| Crystal | Symmetry | Case | Functional | Remark | Substitution energy E<sub>sub</sub> [eV] |
|---|---|---|---|---|---|
| Mo<sub>3</sub>VS<sub>4</sub>Se<sub>4</sub> | Imm2, orthorhombic | substitutional iron impurity at the molybdenum site (Fe<sub>Mo</sub>) (next to 4 S and 2 Se), 1-in-6 replacement | r2SCAN | doubtful: it includes the strain energy of another functional's geometry | 1.80 |
| DyAgCu<sub>4</sub> | F-43m, cubic | substitutional indium impurity at the silver site (InAg), 1-in-4 replacement | MACE-MPA-0 (machine-learned potential) | - | -0.21 |
| stannite Cu<sub>2</sub>MnSnSe<sub>4</sub> | I-42m, tetragonal | substitutional lead impurity at the tin site (PbSn), 1-in-4 replacement | r2SCAN+rVV10 | doubtful: it includes the strain energy of another functional's geometry | 0.50 |
| CaNi<sub>4</sub>AsP<sub>2</sub> | P4/mmm, tetragonal | substitutional sulfur impurity at the phosphorus site (SP), 1-in-8 replacement | r2SCAN | - | 0.26 |
| Mg<sub>3</sub>Cd<sub>3</sub>Se<sub>2</sub>Te<sub>4</sub> | P3m1, trigonal | substitutional indium impurity at the magnesium site (InMg) (site 2 of 3), 1-in-9 replacement | LDA | doubtful: it includes the strain energy of another functional's geometry | 2.09 |
| Pb<sub>7</sub>F<sub>12</sub>Br<sub>2</sub> | P-6, hexagonal | substitutional bismuth impurity at the lead site (BiPb) (4-fold site), 1-in-14 replacement | r2SCAN | doubtful: the cell's symmetry or starting geometry may have kept it from a lower structure | 2.28 |
| Ta3Nb3Co7 | R3m | W substituting for Ta (16-fold site), 1 in 12 | SevenNet-0 (machine-learned potential) | - | 0.27 |
| CsRbHgTe | F-43m, cubic | substitutional arsenic impurity at the tellurium site (AsTe), 1-in-8 replacement | PBEsol | - | 2.66 |
| WTiC<sub>2</sub> | Pmm2, orthorhombic | substitutional zirconium impurity at the titanium site (ZrTi), 1-in-8 replacement | PET-MAD-S 1.6 (machine-learned potential) | - | 0.64 |
| Hf<sub>5</sub>Ga | Cmmm, orthorhombic | substitutional germanium impurity at the gallium site (GeGa), 1-in-6 replacement | MACE-MPA-0 (machine-learned potential) | - | -0.16 |
| Pt<sub>4</sub>PdNi<sub>3</sub>Ge<sub>8</sub> | Cm, monoclinic | substitutional copper impurity at the nickel site (CuNi) (site 3 of 3), 1-in-6 replacement | HSE06 | - | 1.12 |
| 2Ha-TaSe<sub>2</sub> | - | substitutional nitrogen impurity at the selenium site (NSe), 1-in-16 replacement | HSE06+D3(BJ) | doubtful: the cell isn't fully relaxed | 1.13 |